Simulation summary

trigonal bismuth selenide (Bi7Se11) (No. 164) by r²SCAN+rVV10 -> enthalpy of formation -0.39 eV atom⁻¹
orthorhombic Cu2GeTeS2 (No. 44) by HSE06 -> enthalpy of formation -0.35 eV atom⁻¹
triclinic Fe-Pd compound Fe5Pd3 (No. 2) by r2SCAN -> enthalpy of formation -0.06 eV atom⁻¹
orthorhombic sodium rhodium iridium phosphide (NaRhIrP) (No. 63) by PBEsol -> enthalpy of formation -0.31 eV atom⁻¹
rhombohedral lutetium yttrium scandium germanide (Lu2Y2ScGe3) (No. 166) by r2SCAN -> enthalpy of formation -0.89 eV atom⁻¹
orthorhombic LiSb3O8 (No. 71) by HSE06 -> enthalpy of formation -1.46 eV atom⁻¹
Ni3Au2Al4 (I4/mmm) by r2SCAN -> enthalpy of formation -0.54 eV atom⁻¹
orthorhombic cadmium telluride (CdTe) (No. 61) by r²SCAN+rVV10 -> enthalpy of formation -0.47 eV atom⁻¹ [measured: CdTe (F-43m): formation enthalpy = -102.6 kJ/mol (298 K)]
orthorhombic tungsten chromium cobalt boride (WCrCo2B2) (No. 31) by r2SCAN -> enthalpy of formation -0.28 eV atom⁻¹
monoclinic Tb2SiO5 (No. 14) by HSE06 -> enthalpy of formation -3.49 eV atom⁻¹
monoclinic hafnium zirconium tantalum nitride (Hf2ZrTa4N8) (No. 10) by PBEsol -> enthalpy of formation -1.49 eV atom⁻¹
tetragonal BaLa6ThAs7O (No. 123) by r²SCAN+rVV10 -> enthalpy of formation -1.87 eV atom⁻¹
Rh4CuIn5 (P4/m) by r²SCAN+rVV10 -> enthalpy of formation -0.41 eV atom⁻¹
tetragonal La-Th-Au-Bi compound La4ThAu2Bi (No. 140) by r²SCAN+rVV10 -> enthalpy of formation -0.69 eV atom⁻¹
tetragonal Cs2Ac2Ta3NbO14 (No. 99) by r2SCAN -> enthalpy of formation -3.21 eV atom⁻¹
rhombohedral thallium barium fluoride (TlBa2F5) (No. 160) by r²SCAN+rVV10 -> enthalpy of formation -3.60 eV atom⁻¹
Ni12Si3As (Im-3m) by r2SCAN -> enthalpy of formation -0.36 eV atom⁻¹
orthorhombic ScSbSe3 (No. 43) by r²SCAN+rVV10 -> enthalpy of formation -1.11 eV atom⁻¹
NiAs-type MgS by HSE06 -> enthalpy of formation -1.56 eV atom⁻¹ [measured: MgS (Fm-3m): formation enthalpy = -347 kJ/mol, or -1.8 eV/atom (298 K)]
rhombohedral copper nickel tin sulfide (Cu2NiSn3S8) (No. 166) by r²SCAN+rVV10 -> enthalpy of formation -0.53 eV atom⁻¹
orthorhombic calcium indium antimonide (Ca5In2Sb6) (No. 55) by r²SCAN+rVV10 -> enthalpy of formation -0.94 eV atom⁻¹
tetragonal Co-Ni-Ir compound CoNi2Ir5 (No. 115) by r2SCAN -> enthalpy of formation 0.03 eV atom⁻¹
tetragonal barium cadmium tungsten nitride (BaCd2WN4) (No. 121) by r2SCAN -> enthalpy of formation -0.46 eV atom⁻¹
orthorhombic barium silver oxide (Ba2AgO3) (No. 71) by r²SCAN+rVV10 -> enthalpy of formation -2.11 eV atom⁻¹
monoclinic RbZn4SbTe3O16 (No. 10) by PBEsol -> enthalpy of formation -1.27 eV atom⁻¹
Y4N2Te3 (C2/m) by r2SCAN -> enthalpy of formation -1.78 eV atom⁻¹
hexagonal lanthanum copper antimonide (LaCuSb) (No. 194) by r2SCAN -> enthalpy of formation -0.93 eV atom⁻¹
tetragonal AgAl3Sb2Te2 (No. 115) by r²SCAN+rVV10 -> enthalpy of formation -0.30 eV atom⁻¹
monoclinic Ni5As5Te3 (No. 12) by r2SCAN -> enthalpy of formation -0.15 eV atom⁻¹
orthorhombic W-Ni-Pt compound W3Ni4Pt2 (No. 63) by r2SCAN -> enthalpy of formation -0.15 eV atom⁻¹
triclinic La8Ti7IrNb7WO48 (No. 1) by r²SCANh -> enthalpy of formation -3.29 eV atom⁻¹
rhombohedral cesium scandium protactinium sulfide (CsSc2PaS4) (No. 166) by r2SCAN -> enthalpy of formation -1.93 eV atom⁻¹